Computed values

Q: What does DFT (PBEsol) give for HfZrO4 (Cm)?
A: The mean first-shell distance ⟨R⟩ for the Zr site is 2.081 Å.

Task: estimate the PBE+D3(BJ) result for ordered ZrS1.25Te0.75 (Pm).
Answer: mean first-shell distance ⟨R⟩ for the Zr site 2.571 Å